NiAl (Pm-3m), V on Ni's site at the antiphase boundary on (110), with a shift of 1/2[1-11], after sliding sideways from the ideal structure
functional: RPBE on r2SCAN geometries
remark: not checked against measurements
segregation energy (on the site nearest the fault plane, negative if bound): -0.132 eV

reactant complex of the gas-phase abstraction Ru(EtCp)(dmpd) + OH → Ru(cyclo[C(CHCH3)CHCHCHCH])(dmpd) + H2O, doublet; dmpd: 2,4-dimethylpentadienyl
functional: r2SCAN-D4//ωB97X-D3(BJ)
remark: not checked against measurements
enthalpy at 298 K relative to the separated reactants: -63.4 kJ/mol

a-Al2O3 (7.2 OH/nm²), reaction [C5H7O2]* + AlMe2(OiPr) → Me* + [C5H7O2]AlMe(OiPr)* (AlMe2(OiPr) = isopropoxodimethylaluminium) at a full inhibitor layer of acetylacetone (enol) (bound by Hacac + OH* → C5H7O2* + H2O; 3.6 per nm²), less one molecule per cell,, 10 Pa gas pressure, 1.11 nm² cell
functional: transition-state theory on HSE06-D3(BJ)//r2SCAN+rVV10
remark: not checked against measurements; a higher saddle may lie on the way; one patch of a glass that a learned potential made; the slab has a lower form; with estimated vibrations
log10 of the rate constant of the reaction from the adsorbed state in s⁻¹ (250 °C): -0.2

bare W(110) vs. amorphous Si3N4 (4.3 nm⁻² NH2, 4.3 nm⁻² NH), initial uptake of HfCl4 after the inhibitor acetylacetone (enol) (100 Pa; a full layer wherever it stays), precursor pressure of 10 Pa
functional: transition-state theory on optB88-vdW//r2SCAN+rVV10 (no better than guessing on published processes)
remark: r2SCAN+rVV10 missed its lab check on sticking probabilities; first steps on ideal surfaces, not a film's selectivity; one patch of a glass that a learned potential made; the limits are for a further step that takes 1 s or no time; the slab has a lower form; this approach missed its lab check on selectivity; uptake on Si3N4 may be too high; uptake on W(110) is rough
lower limit of log10 of the uptake rate on W(110) over that on Si3N4 (150 °C): -16.9
lower limit of log10 of the uptake rate on W(110) over that on Si3N4 (250 °C): 4.1
lower limit of log10 of the uptake rate on W(110) over that on Si3N4 (350 °C): 1.5
upper limit of log10 of the uptake rate on W(110) over that on Si3N4 (150 °C): 15.9
upper limit of log10 of the uptake rate on W(110) over that on Si3N4 (250 °C): 13.0
upper limit of log10 of the uptake rate on W(110) over that on Si3N4 (350 °C): 11.1

CdF2(111) facet, reaction Cd* + 2 F* + Hhfac(g) → Cd vacancy + CdF(hfac)(g) + HF(g) at a top Cd atom (originally bonded to 7 F), 1.50 nm^2 surface supercell
functional: r2SCAN+rVV10
remark: this method missed its lab check on which materials etch
overall reaction energy per atom removed: 4.33 eV

clean Ru(0001) surface, dichlorobis(cyclopentadienyl)hafnium adsorbed on a full inhibitor layer of aniline (bound by aniline → C6H6N* + ½ H2; 1.9 per nm²), 10 Pa gas pressure, 1.57 nm² cell
functional: transition-state theory on r2SCAN+rVV10
remark: not checked against measurements; with estimated vibrations
log10 of the equilibrium fractional coverage by the intact molecule, ignoring reactions (250 °C): -3.5

amorphous InGaZnO4 (cooled at 3 K/ps), metal with a share of the trapped electrons at an O vacancy holding one H (charge -1; with two electrons trapped on metals)
functional: LAK ΔSCF on r2SCAN geometries
remark: not checked against measurements; a learned potential made the glass; most sites may ionize in a larger cell; some sites include a lasting rearrangement of the glass; most sites are probably less stable than at charge +1
scatter (1σ) of the core-level Ga 2p binding-energy shift (over 14 sites where that is Ga): 0.22 eV

clean Co(0001) surface, reaction Zr(NMe2)4 → Zr(NMe2)3* + NMe2* (Zr(NMe2)4 = tetrakis(dimethylamido)zirconium), 10 Pa gas pressure, 0.84 nm² cell
functional: transition-state theory on r2SCAN+rVV10
remark: this method missed its lab check on sticking probabilities; crowded by its periodic images
log10 of the prefactor of the reaction from the adsorbed state in s⁻¹ (250 °C): 13.1
log10 of the rate constant of the reaction from the adsorbed state in s⁻¹ (250 °C): 9.3

amorphous In-Ga-Zn oxide (In:Ga:Zn = 3:1:2), O atom (bonded to 1 In, 1 Ga and 1 Zn; 3.41 Å from the defect) at interstitial H (charge -1; as a hydroxyl; nearest metals In at 2.7 Å, In at 2.8 Å, In at 2.8 Å, Ga at 2.9 Å and Zn at 3.3 Å)
functional: r2SCAN meta-GGA
remark: not checked against measurements; a learned potential made the glass; it may ionize in a larger cell; metals trap two of the electrons, and in HSE06 such forms are almost never as stable as charge +1; without the cell's charged background, about 0.2 eV higher per unit of positive charge; with the core hole its sign may differ
initial-state O 1s binding-energy shift (relative to its element's mean in the defect-free film): -0.02 eV
initial-state O 1s binding-energy shift (relative to the same atom without the defect): 0.02 eV

a shorted capacitor of wurtzite Al0.67Sc0.33N (0001) between Al(111) electrodes, 8 cation planes thick, ordered alloy with zigzag chains of the rarer cation, fcc Al strained to fit the film, abrupt single-domain model, with 1/3 H added for each outermost cation at its top interface, polarized toward the top interface
functional: TASK on r2SCAN+rVV10 geometries
remark: not checked against measurements; an electrode reconstructed; an electrode reconstructed in the reference capacitor
shift of the top interface's electron barrier from the stoichiometric interface's: -0.23 eV

Ga1 Lu1 Pd1 (Pnma), DFT-r2SCAN optimised structure, b0 < a0 < c0
functional: HSE06 hybrid DFT
ballistic conductance per area (across the (111) plane): 0.557 ×10¹⁵ S/m²

isolated slab with 7 metal-atom layers built from bulk ferroelectric Pca21 Hf0.5Zr0.5O2 in the (010) orientation, polar axis along c, alternating Hf and Zr planes, clean surfaces
functional: r2SCAN+rVV10
remark: not checked against measurements
mean bond length in cation layer 7 (counted from the face with the higher vacuum level): 2.079 Å